{"compound": "tetragonal ordered Rb1.5K0.5LiFeF6", "space_group": "No. 129", "method": "DFT (r2SCAN)", "formation energy [eV/atom]": -3.0}
{"compound": "cubic Al5Be3B4", "space_group": "No. 215", "system": "spin-orbit: if heavy", "method": "isotropic Eliashberg theory in r²SCAN", "isotropic Eliashberg Tc (r2SCAN, SOC-corrected where applicable) [K]": 0.1}